[RPBE] bcc W Σ3(111)[1-10] symmetric tilt grain boundary with interstitial P, one P atom per 0.17 nm² of boundary, pulled along its normal at 0 K with the lateral lattice held, 30-site bicrystal 4.5 Å across at its narrowest with boundaries 14 Å apart, strain counted from the clean bicrystal's length, tension positive: normal component of stress at 15% extension = 23.3 GPa
[PBEsol ΔSCF on r2SCAN+rVV10 geometries] bare Co(0001) surface, surface Co atom (bonded to 9 Co, and to Ga of the adsorbate; level with the adsorbate-free surface's top heavy atom; one of 2 alike) beside intact adsorbed GaMe3, coverage 1.19 per nm² (remark: its lab check passed, but had no case like this; its calibration, in a metal, may not carry over; at best metastable, as a reacted form is lower; about the mean of a spin-split line): BE(Co 2p3/2) relative to the Fermi edge with single-line experimental calibration = 778.20 eV
[DFT (r2SCAN)] LiF (lithium fluoride) in Fm-3m, No. 225, in shear on (001) along [110], other stresses relaxed: τ_true(γ = 1.4%) = 0.98 GPa, τ_true(γ = 3.5%) = 2.35 GPa, τ_true(γ = 7%) = 4.60 GPa, τ_true(γ = 10.5%) = 6.68 GPa, τ_true(γ = 14%) = 8.38 GPa, τ_true(γ = 17.5%) = 9.81 GPa
[HISS] 4H-silicon carbide, titanium substituting for silicon paired with hydrogen in an interstitial position (Ti_Si–H_i), on the quasi-cubic site of Si, net spin 1 μB at charge 0 and 0 μB at charge -1, in a metastable form at charge 0 (remark: one charge is never the lowest (negative U)): mass-weighted structural difference ΔQ = (Σ m_i ΔR_i²)^½ between charge states 0 and -1 = 4.48 amu^½ Å, maximum displacement of any atom between the q = 0 and q = -1 geometries = 1.57 Å
[r2SCAN on PBEsol geometries] Mo in Im-3m, Pd on Mo's site at the ⟨100⟩ edge dislocation, Burgers vector ⟨100⟩, line along ⟨011⟩, glide plane (011), one defect per 8.9 Å of line (remark: this method missed its lab check in other metals): dislocation binding energy E_b (E_b > 0 means attraction) = 1.34 eV
[PBEsol on HSE06 geometries] HfZrO4 (HZO) in Pc, No. 7, lanthanum substituting for zirconium paired with strontium substituting for hafnium (LaZr–SrHf), polar orthorhombic phase, Hf and Zr in alternate (001) planes, charge 0, spin 1/2, about C1 symmetry, nucleus: O with 1 Zr at 2.03 Å, 1 Hf at 2.07 Å, 1 O at 2.26 Å and 1 La at 2.59 Å, 2.26 Å from the atom with the most spin (remark: the defect's images may have set the spin's place): isotropic ¹⁷O hyperfine constant A_iso = -29.1 MHz, anisotropic ¹⁷O hyperfine coupling constant b (A∥ = a + 2b) = -59.2 MHz, ¹⁷O C_Q = -6.05 MHz, spin-up minus spin-down electron count in the atom's Voronoi cell = 0.385 electrons
[HSE06-D3(BJ) on r2SCAN+rVV10 geometries] HfSSe (Se-Hf-S from the bottom) on HfSe2 bilayer midway between AbC AcB and AbC BaC stacking, sites lettered from the bottom, anions in capitals, strained to a common lattice (remark: not checked against measurements): potential step (top vacuum minus bottom vacuum) = 62.6 mV
[RPBE//rev-vdW-DF2] atomic Cl adsorbed on Al/Ru-terminated RuAl(110) (remark: the same calculation in rev-vdW-DF2 missed its lab check on binding energies): ΔG_ads (harmonic approximation, 200 °C, 10 Pa) = -2.13 eV, ΔG_ads (harmonic approximation, 300 °C, 10 Pa) = -1.92 eV, ΔG_ads (harmonic approximation, 400 °C, 10 Pa) = -1.72 eV
[ωB97M-V/SMD//B3LYP-D4] cleavage of the Si–Si bond in the Si cluster model Si(SiH3)F2-SiH3 by aqueous OH⁻, 6 further explicit waters, etchant at 1 mol/L, associative path (remark: this method missed its lab check): Gibbs free energy of the reactant complex relative to the separated reactants at 25 °C = 17.5 kJ/mol, Gibbs free energy at 25 °C of adduct intermediate Int1 referenced to the infinitely separated reactants = -57.8 kJ/mol, Gibbs free energy change at 25 °C from the separated reactants to the second intermediate, with the bond broken and a new group bonded to the central atom = -19.7 kJ/mol, relative free energy of TS3 (2 H transfers, 25 °C, isolated reactants = 0) = -17.3 kJ/mol, G_rel of the product complex (25 °C, reference: infinitely separated reactants) = -171.9 kJ/mol
[DFT (r2SCAN)] titanium substituted on a Si site at the CSL interface between C54-type TiSi2(001) and N-terminated TiN(111), one antisite atom per 1.38 nm², matched at 7:19 surface cells, rotated by 4.2°, TiN strained by -3.1% and -3.6%, with a the shortest axis and c the longest (remark: not checked against measurements; an idealized interface, with no sites tried inside the TiN; the fracture surfaces are metastable; the host has moments that may be an artifact; the conductor would break within itself first): free-surface segregation energy from a substitutional site in bulk TiSi2 (negative if bound) (antisite atom on the TiN fracture surface) = -5.26 eV
[r2SCAN with HSE06 band edges] AlInP2 in P-4m2, No. 115, arsenic substituting for phosphorus (AsP), with the pure elements as reservoirs (remark: not checked against measurements): defect formation energy E^f for a mid-gap Fermi level = 0.15 eV, stable charge state q at midgap E_F = 0.00 e
[HSE06 on r2SCAN geometries] amorphous ternary oxide containing gallium and zinc in a mole ratio of 5 to 1, O atom (bonded to 3 Ga; 3.97 Å from the defect) at interstitial H (charge -1; as H on metal; nearest metals Ga at 1.5 Å, Zn at 2.0 Å, Ga at 3.0 Å, Ga at 3.3 Å and Ga at 3.3 Å) (remark: such values missed their lab check; a learned potential made the glass; usually not the lowest form at this charge; includes a lasting rearrangement of the glass): oxygen-17 quadrupolar coupling C_Q = 5.54 MHz
[DD-r2SCAN] rutile tin dioxide, indium substituting for tin paired with antimony substituting for tin (InSn–SbSn), in its lowest form at each charge (remark: the supercell may bias an open shell's anisotropy; not checked against measurements): biaxial strain coefficient of the formation energy ((001) plane, tensile strain positive) in charge state +1, Fermi energy at the valence-band maximum = -26 meV/%, strain coefficient of the formation energy for uniaxial stress along [100], tension positive, charge state q = +1, E_F = VBM = -5 meV/%
[DFT (r2SCAN)] Ti2N (dititanium nitride) in P42/mnm, No. 136, argon in an interstitial position (Ar_i), most stable site, Ar next to 6 Ti and 6 N: nearest Ar–Ti separation = 2.29 Å, nearest Ar–N separation = 2.57 Å, separation of the argon atom from the closest ideal Ar-neighboring titanium lattice site = 1.78 Å
[DD-PBE0 on HSE06 geometries] baddeleyite (zirconia), calcium substituting for zirconium paired with chlorine substituting for oxygen (CaZr–ClO), charge 0, spin 1/2, on the O site with 3 Zr at a mean 2.09 Å, about C1 symmetry, nucleus: Zr with 7 O at 2.05 to 2.25 Å, 4.5 Å from the atom with the most spin (remark: this charge is never the stable one; the isotropic part is numerically unsure by about 3 MHz; the isotropic part lacks core polarization): ⁹¹Zr Fermi contact term A_iso = -6.20 MHz
[DFT (PBEsol)] one adsorbed Au atom on a (0001)-oriented Ti substrate compressed by 3% along both in-plane directions (remark: the program warned about an electronic state; the clean slab's structure differs between functionals): adatom–Ti bond length (shortest) at the most stable site = 2.58 Å, elevation above the unadsorbed surface's outermost atom at the energetically lowest site = 1.54 Å, abs(m_s) of the adatom from Hirshfeld partitioning, lowest-energy adsorption site = 0.00 μB
[r2SCAN + T-matrix] wurtzite AlN in P63mc, interstitial H, charge +1 (remark: not checked against measurements; the defect's scattering is probably a little low; a charged defect's resonance can depend on the cell's size; rough, as an atom is too loosely held to be harmonic): f_res,min from the phonon scattering phase shifts, sharp or broad resonance = 3.6 THz
[optB88-vdW//rev-vdW-DF2] the reaction HF* → F* + H* on Si-terminated MnP-type RhSi(011) (axes b < a < c) precovered with 10.1 F per nm², 1.58 nm² cell (remark: the same calculation in rev-vdW-DF2 missed its lab check on clean surfaces' barriers; the layer has a lower arrangement that the search missed; the surface itself rearranges; counts from the reactant's rearranged layer; the top may be too high, as its layer is in a higher form than the reactant's; may include a further rebuilding of the surface; any barrier to entering the layer is left out): transition-state level on the energy profile, with the gas-phase reactant as zero = 0.08 eV
[rev-vdW-DF2//r2SCAN+rVV10] β-ZrF4(100) plus one ZrF4 formula unit, reaction Zr(HCOO)3* + F* → ZrF(HCOO)3(g) at the added Zr atom (originally bonded to 6 F), 1.54 nm² cell (remark: not checked against measurements): E_des(etch product) = 2.77 eV
[r2SCAN on HSE06 geometries] MgO in Fm-3m, Zr on Mg's site, charge 0, spin 1, about D4h symmetry, nucleus: Zr with 6 O at 2.21 to 2.28 Å, part of the defect and with the most spin (remark: hardly checked against measurements for such a metal; the orbital term is left out, and may be large; the isotropic part lacks core polarization; in a test radical the isotropic part was over 25% off the all-electron value): ⁹¹Zr anisotropic hyperfine coupling constant b (A∥ = a + 2b) = -9.32 MHz
[transition-state theory on HSE06-D3(BJ)//r2SCAN+rVV10] α-cristobalite SiO2(101) surface with a single-silanol density of 4.9 nm⁻², reaction O-H* + VO(OiPr)3 → O-V(OH)(OiPr)3* (addition across a double bond), 1.63 nm² cell (remark: not checked against measurements): log10 of the surface reaction rate constant in s⁻¹, starting from the adsorbed state, at 100 °C = -3.3, log10 of the surface reaction rate constant in s⁻¹, starting from the adsorbed state, at 200 °C = 0.0, log10 of the surface reaction rate constant in s⁻¹, starting from the adsorbed state, at 300 °C = 2.1, log10 of the surface reaction rate constant in s⁻¹, starting from the adsorbed state, at 400 °C = 3.7
[HSE06-D3(BJ)//r2SCAN+rVV10] clean InAs(111)B-2×2, reaction PH3(g) → PH2* + H* (dissociative adsorption) at two atoms of one trimer (bare As and bare As), 1.92 nm² cell (remark: r2SCAN+rVV10 missed its lab check on barriers): surface reaction barrier from the adsorbed reactant, E_act = 2.35 eV, E_TS − E(separated reactants) = 1.89 eV, overall kinetic barrier (largest cumulative energy climb between any state and a later one) = 2.35 eV
[HSE06 on r2SCAN geometries] amorphous In-Zn oxide (In:Zn = 1:5), O atom (bonded to 4 Zn; 3.08 Å from the defect) at an O vacancy (charge 0; the missing O was bonded to 1 In and 3 Zn; nearest metals Zn at 1.7 Å, In at 1.8 Å, Zn at 2.1 Å, Zn at 2.2 Å and Zn at 3.2 Å) (remark: such values missed their lab check; a learned potential made the glass; includes a lasting rearrangement of the glass): oxygen-17 quadrupolar coupling C_Q = -2.37 MHz
[ωB97M-V//ωB97X-D3(BJ)] gas-phase ligand-exchange reaction TaH2Br3 + SiH4 → TaH3Br2 + SiH3Br: Eckart tunneling correction factor for the highest transition state at 100 °C = 1, Eckart tunneling correction factor for the highest transition state at 200 °C = 1, Eckart tunneling correction factor for the highest transition state at 300 °C = 1, Eckart tunneling correction factor for the highest transition state at 400 °C = 1